DFT results

Task: estimate the r²SCAN on r²SCAN+rVV10 geometries result for a Si atom (in C7H9O2Si; bonded to 2 O and C, and to O of the surface) of the adsorbed product of the step O-SiPh(OMe)2* + H2O → O-SiPh(OH)(OMe)* + MeOH (earlier: SiPh(OMe)3 binds at O-H and loses OMe as MeOH) on non-crystalline SiO2 carrying 4.1 OH per nm² of surface (coverage 0.69 × 10¹⁴ cm⁻²) (remark: one small patch, and a learned potential made the glass; the surface is metastable, as it has a lower form; the product may have lower forms).
Answer: atoms-in-molecules (AIM) charge on Si in the ground state 3.10 e, final-state Bader charge of Si, including the core-hole charge 2.94 e and ΔN_Bader of the adsorbate (core-hole state minus ground state, overestimates charge transfer) 0.20

Task: estimate the r²SCAN on r²SCAN+rVV10 geometries result for a surface Si atom (bonded to 2 F and 2 Si; 1.5 Å below the adsorbate-free surface's top heavy atom) beside intact adsorbed MoO2Cl2 on F/Si(100)-(2×1) (1 ML, one F per dimer atom) (coverage 0.85 × 10¹⁴ cm⁻²) (remark: a bond of the surface opens).
Answer: atoms-in-molecules (AIM) charge on Si in the ground state 1.49 e and final-state Bader charge of Si, including the core-hole charge 0.90 e

Task: estimate the r²SCAN on r²SCAN+rVV10 geometries result for a surface Si atom (bonded to 4 N; 1.4 Å below the surface's top heavy atom; one of 9 alike) of NH2/NH-terminated β-Si3N4(0001) with 6.0 NH2 nm⁻² and 6.0 NH nm⁻².
Answer: atoms-in-molecules (AIM) charge on Si in the ground state 3.09 e and final-state Bader charge of Si, including the core-hole charge 3.10 e

Q: What does r²SCAN on r²SCAN+rVV10 geometries give for a surface Si atom (bonded to 4 Ni, and to Si of the adsorbate; 0.1 Å above the adsorbate-free surface's top heavy atom) beside reacted SiH(NMe2)3 (split into C6H18N3Si (on Si) and H (on Ni)) on bare NiSi(010), in the setting Pnma, whose b is the shortest axis (coverage 0.89 per nm²) (remark: the thin slab distorts; the surface is metastable, as it has a lower form; other products may be lower)?
A: The atoms-in-molecules (AIM) charge on Si in the ground state is 0.55 e and the final-state Bader charge of Si, including the core-hole charge is -0.60 e.

Task: estimate the DFT-r2SCAN result for Si_N at the inversion domain boundary with the IDB* structure on the (10-10) plane in hexagonal InN in P6_3mc (defect charge of -1).
Answer: net atomic charge of Si from Bader analysis, site nearest the fault plane -0.70 e, shortest interatomic distance from Si at the site adjacent to the fault plane (closest site) 2.416 Å, Bader charge of Si far from the fault -0.59 e and d_NN(Si) far from the fault 2.426 Å

Q: What does r²SCAN on r²SCAN+rVV10 geometries give for a surface Si atom (bonded to Si, and to 3 O of the adsorbate; 0.5 Å above the adsorbate-free surface's top heavy atom) beside reacted O3 (split into 3 × O (on Si and Ti)) on bare (001) surface of C54-TiSi2 (coverage 0.64 × 10¹⁴ cm⁻²) (remark: the thin slab distorts; the surface is metastable, as it has a lower form; other products may be lower)?
A: The atoms-in-molecules (AIM) charge on Si in the ground state is 2.43 e and the final-state Bader charge of Si, including the core-hole charge is 2.10 e.

Q: What does r²SCAN on r²SCAN+rVV10 geometries give for a surface Si atom (bonded to 3 Co and 2 Si, and to F of the adsorbate; 0.1 Å above the adsorbate-free surface's top heavy atom; one of 2 alike) beside reacted SF6 (split into F3S (on Co) and 3 × F (on Si)) on Si-terminated bare CoSi2(111) surface (outermost trilayer Si-Co-Si) (coverage 0.91 × 10¹⁴ cm⁻²) (remark: other products may be lower)?
A: The atoms-in-molecules (AIM) charge on Si in the ground state is 1.23 e and the final-state Bader charge of Si, including the core-hole charge is 0.41 e.

Q: What does DFT-r2SCAN give for the C self-interstitial paired with an interstitial O atom (C_i–O_i) in 4H-SiC (4H polytype, charge 0, on the C site with 4 Si at 1.88 to 1.90 Å, atom: Si with 1 O at 1.66 Å and 3 C at 1.84 to 1.86 Å, 1.7 Å from the defect)?
A: The QTAIM atomic charge of Si in the ground state is 2.84 e and the Si Bader charge variation ΔQ with respect to the perfect lattice is 0.11 e.

Q: What does r²SCAN on r²SCAN+rVV10 geometries give for a surface Si atom (bonded to H, Si and Ge, and to C of the adsorbate; level with the adsorbate-free surface's top heavy atom) beside reacted CF2 (inserted into a surface Ge-Si bond) on Si0.5Ge0.5(100)-(2×1) slab whose dimer atoms each carry one H (coverage 0.82 × 10¹⁴ cm⁻²) (remark: one random arrangement of the alloy; other products may be lower)?
A: The atoms-in-molecules (AIM) charge on Si in the ground state is 1.39 e and the final-state Bader charge of Si, including the core-hole charge is 0.23 e.

Task: estimate the DFT-r2SCAN result for a C atom occupying an Al lattice site paired with a Si atom occupying an Al lattice site (C_Al–Si_Al) in alpha-Al2O3 (charge +2, atom: Si with 6 O at 1.78 to 1.86 Å, part of the defect).
Answer: QTAIM atomic charge of Si in the ground state 3.22 e

Task: estimate the DFT-r2SCAN result for F on O's site next to interstitial H in Si2N2O in Cmc21 (charge -2).
Answer: Bader atomic charge at a single Si site (distance to defect centre: 1.0 Å) 2.81 e, Bader atomic charge at a single Si site (distance to defect centre: 1.9 Å) 1.83 e, Bader atomic charge at a single N site (distance to defect centre: 2.3 Å) -2.27 e, Bader atomic charge at a single N site (distance to defect centre: 2.6 Å) -2.29 e, average net Bader charge of 2 nitrogen atoms at a distance of 2.8 Å from the defect centre -2.26 e and average net Bader charge of 2 silicon atoms at a distance of 3.2 Å from the defect centre 3.12 e

Task: estimate the DFT-r2SCAN result for cleavage through a sheet of Si on Rh sites in the (111) plane of Rh in Fm-3m (4.0 Si per nm² or 1 per 4 primitive cells of the plane, neutral cell, cut between atomic planes 2.19 Å apart, with Si in the crystal before cleaving).
Answer: partial charge on silicon from Bader analysis 0.68 e, minimum Si-Rh distance 2.647 Å and expansion perpendicular to the sheet -0.02 Å